Cu3AsTe4 (I-42m), (111) surface
functional: r2SCAN+rVV10
E$_{surf}$: 0.5 J/m^2

Hf$_3$Zn$_{11}$(011) surface (Immm)
functional: r²SCAN
E$_{surf}$: 1.5 J/m^2

Rh3CuAl4 (P4/mmm), (110) surface
functional: r²SCAN
E$_{surf}$: 1.9 J/m^2

Sc2MnCo3 (P63/mmc), (10-11) surface
functional: r2SCAN+rVV10
E$_{surf}$: 2.3 J/m^2

chalcopyrite BeSnP$_2$(110) surface
functional: r²SCAN
E$_{surf}$: 1.0 J/m^2

Ti$_3$N(10$\bar{1}$1) surface (P6$_3$22)
functional: r²SCAN
E$_{surf}$: 2.6 J/m^2

AuZn(11$\bar{2}$0) surface (P31m)
functional: r²SCAN
E$_{surf}$: 1.0 J/m^2

wurtzite MnO(10$\bar{1}$0) surface
functional: r2SCAN+U
E$_{surf}$: 1.0 J/m^2